Computed values

Compound, Space group, System, Functional, Remark, Result
"Ge(100)-(2×1) with coadsorbed OH and H (one pair per dimer, all OH along one edge of the dimer row)", -, "band of the Hf-N stretch of N bonded to two C and Hf (mixed with the rock of CH3 bonded to N; skeletal bend at N bonded to two C and Hf; the 2nd highest in wavenumber of 3 such; one mode per cell) at the reacting site after the step O-H* + Hf(NEtMe)4 → O-Hf(NEtMe)3* + HNEtMe, supercell cross-section 1.3 nm²", PBEsol, not checked against measurements; the product may have lower forms, "infrared intensity (per cell, field normal to the surface) 0.1 km/mol"
CH2CHCH* → CH2CHC* + H* on Ir(111), -, -, harmonic transition-state theory on r2SCAN+rVV10//rev-vdW-DF2, the same calculation in rev-vdW-DF2 missed its lab check on barriers, "log10 of the forward rate constant in s⁻¹ (200 °C) 11.2; log10 of the forward rate constant in s⁻¹ (300 °C) 11.5; log10 of the forward rate constant in s⁻¹ (400 °C) 11.8; log10 of the backward rate constant in s⁻¹ (300 °C, per site at unit coverages) 8.5"
aqueous Ta-O scission with Cl⁻ as the etching species (TaO(OH)2-OTaO(OH)2 cluster for Ta2O5), -, "3 extra explicit H2O, [etchant] = 1 M, incoming ligand coordinates to the metal first", r2SCAN-D4/SMD//B3LYP-D4, "this method missed its lab check; includes the metal's uptake of water; the metal may hold too few waters; forms with a further bridge, which can be much lower, were left out", "Gibbs energy of the reactant complex relative to the separated reactants (25 °C) -78.0 kJ/mol; Gibbs energy of the first transition state relative to the separated reactants (Ta-Cl forms, 25 °C) -45.1 kJ/mol; Gibbs energy of the intermediate relative to the separated reactants (with the bond whole and a new group other than water on the metal, 25 °C) -62.3 kJ/mol; Gibbs energy of the second transition state relative to the separated reactants (Ta-O breaks, 25 °C) -19.0 kJ/mol; Gibbs energy of the product complex relative to the separated reactants (25 °C) -31.7 kJ/mol"
cyclo-CH2CH2CH2CHCH2CH2CHCH_ads at the Cu(111) surface, -, -, RPBE//rev-vdW-DF2, the same calculation in rev-vdW-DF2 missed its lab check, formation energy (against CH4(g) and H2(g)) 10.07 eV
a-SiO2 with an OH site density of 4.1 sites/nm², -, "reaction O-H* + MoO2Cl2 → O-MoO2Cl* + HCl at a full inhibitor layer of (3-aminopropyl)triethoxysilane (bound by APTES + H* → SiC7H18NO2* + C2H6O; 1.4 per nm²), less one molecule per cell,, simulation cell cross-section 1.45 nm²", HSE06-D3(BJ)//r2SCAN+rVV10, not checked against measurements; one patch of a glass that a learned potential made; the slab has a lower form, transition-state energy (relative to the separated reactants) 0.04 eV; activation barrier (from the adsorbed state) 1.27 eV; reaction energy (from the separated reactants to the adsorbed products) -0.62 eV; reaction energy (from the separated reactants to the separated products) -0.28 eV
oxygen vacancy (V_O) close to the interface between amorphous HfO2 and amorphous InGa3Zn2O8, -, "0.2 Å into the amorphous HfO2 from interface 1, total charge +2, reaction: H in the O vacancy + H on a nearby anion → the vacancy + H2", r2SCAN, one path at one site in one model; the reactants have a lower arrangement; not checked against measurements, forward barrier 0.24 eV
zinc-blende gallium(III) phosphide, -, sodium dopant on a gallium site (NaGa), r2SCAN with HSE06 band edges + a polaron self-interaction correction, may be too deep, transition level above valence band (-1/-2) 0.99 eV; transition level below conduction band (-1/-2) 1.27 eV
oxygen vacancy (V_O) close to the interface between amorphous HfO2 and amorphous In3GaZn2O8, -, "2.1 Å from interface 2 in a-HfO2, coordinated by 4 Hf", HSE06, one site in one model, "net spin moment (charge state +2) 0.00 μB; shortest distance across the vacancy, Hf-Hf (charge state +2) 3.55 Å"
"surface reaction Ti(NH)I_ads → Ti(NH)_ads + I_ads on TiN(100), N/Ti termination", -, -, optB88-vdW//rev-vdW-DF2, this method puts whole depositions too far uphill, reaction energy (each species adsorbed separately) 1.27 eV
"tetragonal (P42/nmc) Hf0.5Zr0.5O2 with La on 6.25% of the cation sites, Sc on 6.25% of the cation sites and compensating vacancies on 3.12% of the O sites", -, "stress-free, one quasi-random Hf14Zr14La2Sc2O62 cell", r2SCAN+rVV10, "this method missed its lab check; the tetragonal cell is distorted, and is tetragonal only on average", mean static permittivity (at fixed strain) 32.6; lowest principal static permittivity (at fixed strain) 23.0; middle principal static permittivity (at fixed strain) 34.2; highest principal static permittivity (at fixed strain) 40.5
moly disilicide, I4/mmm, off-center N on the Si site, PBEsol, not checked against measurements, "formation energy relative to that of N's most stable site (extreme Mo-rich limit, where a native defect costs no energy) 0.00 eV; formation energy relative to that of N's most stable site (extreme Si-rich limit, where a native defect costs no energy) 3.98 eV; formation energy relative to that of N's most stable site (chemical potentials midway between their two extremes) 0.24 eV"
a-HfO2 with an OH site density of 6.7 sites/nm², -, "tricarbonyl(trimethylenemethane)ruthenium adsorbed on a full inhibitor layer of butanethiol (bound by BuSH + OH* → C4H9S* + H2O; 3.3 per nm²), simulation cell cross-section 1.19 nm²", transition-state theory on rev-vdW-DF2//r2SCAN+rVV10, not checked against measurements; one patch of a glass that a learned potential made; with estimated vibrations, log10 of the rate constant of molecular desorption in s⁻¹ (150 °C) 12.3
"a-Si:H (10% H, H12Si108 cell)", -, "reaction Si-Si + NH3 → Si-NH2 + H-Si of one molecule with one Si-Si bond, at one 2.48 Å bond picked for a low transition state, with the attacked Si bonded to 1 H and 3 Si, and the leaving Si to 4 Si at angles of 101°, 118° and 126° to the bond", r2SCAN on r2SCAN+rVV10 geometries, not checked against measurements; a learned potential made the glass; other bonds change too; some cells of the glass have a lower form, energy of the molecule beside the bond before it reacts (relative to the free gas and the empty glass) -0.90 eV
the gas-phase reaction GeCl3(SH) → GeCl3 + SH, -, -, r2SCAN-D4//PBE0-D3(BJ), not checked against measurements, bond dissociation enthalpy at 298 K 290.3 kJ/mol
the bcc W(110) / CsCl-type RuAl(110) junction, -, "listed from the bottom up, matched at 11:6 surface cells, strained by up to 0.9%, each crystal's close-packed rows turned from the last one's by 9°", r2SCAN, an idealized interface, interlayer spacing (between the lower W and the upper RuAl) 2.31 Å; shortest W-Al distance (between the lower W and the upper RuAl) 2.64 Å; shortest W-Ru distance (between the lower W and the upper RuAl) 2.46 Å
H_O in an amorphous-HfO2 stack with TaN(001) electrodes on both sides, -, "1.7 Å from the outermost electrode layer at interface 1, site with 3 Hf + 1 Ta nearest neighbours, areal density 8.0×10¹³ cm⁻²", r2SCAN, one site in one model; only its sign was checked against measurements, shift of the electron barrier (positive if the effective work function rises) -0.16 eV
gaseous SnCl3(dmae), -, name: trichloro(2-dimethylaminoethoxo)tin, ωB97M-V//ωB97X-D3(BJ), -, O 2p share of the orbital emptied by vertical ionization 70 %; H 1s share of the orbital emptied by vertical ionization 14 %; C 2p share of the orbital emptied by vertical ionization 6 %; Cl 3p share of the orbital emptied by vertical ionization 6 %; root-mean-square radius of the orbital emptied by vertical ionization 1.6 Å
Cl⁻ + SnCl2(NSi2H6)⁺ ion-pair channel of gas-phase SnCl3(NSi2H6) under electron impact, -, -, PBE0-D3(BJ)//ωB97X-D3(BJ), not checked against measurements, thermochemical threshold energy at 0 K 7.96 eV
non-crystalline Ga2O3, -, "Ga atom (bonded to 5 O; 3.24 Å from the defect) at interstitial H (charge -1; as H on metal; nearest metals Ga at 1.6 Å, Ga at 1.7 Å, Ga at 2.5 Å, Ga at 2.6 Å and Ga at 3.2 Å)", LAK on r2SCAN geometries, such values missed their lab check; a learned potential made the glass; usually not the lowest form at this charge, quadrupole coupling C_Q of ⁷¹Ga -9.7 MHz
"slab model of the orthorhombic Pbcn ZrO2 (001) surface (free-standing, 8 cation layers)", -, "hkl relative to a 5.0 Å × 5.6 Å × 5.2 Å cell, unpassivated", r2SCAN+rVV10, "not checked against measurements; the Pbcn crystal isn't quite a minimum; the film left that phase as it relaxed, and what it became depends on the search", "mean bond length in cation layer 1 (counted from the surface, mean of both faces) 2.085 Å; mean bond length in cation layer 2 (counted from the surface, mean of both faces) 2.136 Å; mean bond length in cation layer 3 (counted from the surface, mean of both faces) 2.140 Å; mean bond length in cation layer 4 (counted from the surface, mean of both faces) 2.140 Å"
the reaction SiF2CH3* → CH3* + SiF2* on Si-terminated tetragonal WSi2(112), -, -, rev-vdW-DF2, "this method missed its lab check; only an estimate, as no saddle converged", activation barrier from the adsorbed reactant 0.90 eV
"scandium-doped HfO2 in the polar Pca2_1 phase, Sc on 12.5% of cation sites with compensating V_O on 3.12% of O sites", -, "(001) film, +2% epitaxial strain, one Hf28Sc4O62 SQS supercell", r2SCAN+rVV10, -, mean Born effective charge of Sc 3.92 e; mean Born effective charge of Hf 5.14 e; mean Born effective charge of O -2.57 e
hexagonal Pd2As, -, r²SCAN geometry, r2SCAN + spin-orbit coupling, -, mean Fermi velocity 4.82 ×10⁵ m/s
"initially bare Si0.5Ge0.5(100), with buckled dimers (p(2×2)), after adsorbing 16.3 F per nm²", -, "removal of one surface atom as GeF4(g), 1.23 nm² cell", HSE06//r2SCAN+rVV10, "not checked against measurements; a rebuilt layer, which a real surface needn't reach; an upper bound; one random arrangement of the alloy", "removal energy (at the easiest site found, with any ligands taken from the surface) 4.12 eV"